{"compound": "CoPtNiAl", "space_group": "R3m", "system": "(11-20) surface, 5.4 Å film", "method": "hybrid DFT (HSE06)", "remark": "doubtful: it includes the strain energy of another functional's geometry", "E_surf [J/m²]": 1.43}
{"compound": "Ca2Ag4Zn3Al", "space_group": "C222, no. 21", "system": "Ga_Zn defect (8-fold site), 1 in 9", "method": "DFT-PBEsol", "remark": "doubtful", "D(E) averaged from about 0.4 eV below to about 0.4 eV above EF [states/eV per atom]": 0.407}
{"compound": "BaNiSnGe2", "space_group": "I4mm, no. 107", "method": "hybrid DFT (HSE06)", "D(E) averaged from about 0.2 eV below to about 0.2 eV above EF [states/eV per atom]": 0.324}
{"compound": "ZnSiO3 (010) surface", "space_group": "Pnc2, no. 30", "system": "7.2 Å film", "method": "HISS", "calculated Eg (direct) [eV]": 5.629}
{"compound": "lithium niobate-type ZnGeO3", "method": "DFT (r2SCAN)", "E_f [eV atom⁻¹]": -1.73}
{"compound": "CdO", "space_group": "Fm-3m", "system": "Sr substituting for Cd, 1 in 16", "method": "WC", "remark": "doubtful: the average over energy may be far from the value at the Fermi level itself, and can even change the other way", "D(E) averaged from about 0.4 eV below to about 0.4 eV above EF [states/eV per atom]": 0.314}
{"compound": "IrNiO4", "system": "(010)-oriented film, about 12 Å thick ({110} on the underlying tetragonal axes)", "method": "hybrid DFT (HSE06)", "D(E) averaged from about 0.2 eV below to about 0.2 eV above EF [states/eV per atom]": 0.143, "spin polarization ratio near the Fermi energy [%]": 44.32, "largest local spin magnetic moment μ_spin [μB]": 1.456}
{"compound": "Ca2MgO3", "space_group": "P-3m1", "system": "S substituting for O (next to 3 Ca and 3 Mg), 1 in 12", "method": "GW (G0W0 from r2SCAN)", "calculated largest gap near EF [eV]": 5.989, "calculated E_LUMO − E_HOMO [eV]": 5.989}
{"compound": "FrAt", "space_group": "Pm-3m", "system": "(110) surface, 13.2 Å film", "method": "hybrid DFT (HSE06)", "calculated Eg [eV]": 3.28}
{"compound": "ZnGa2S2TeSe", "space_group": "P1", "method": "PET-OMat-S (machine-learned potential)", "mean atomic volume [Å³/atom]": 25.0}
{"compound": "SrPdP", "space_group": "P6_3/mmc, no. 194", "method": "DFT (r2SCAN)", "mean atomic volume [Å³/atom]": 22.0}
{"compound": "4H-Ge", "space_group": "P63/mmc", "system": "Ru substituting for Ge (site 2 of 2), 1 in 32", "method": "r2SCAN+rVV10", "substitutional energy [eV]": 1.46}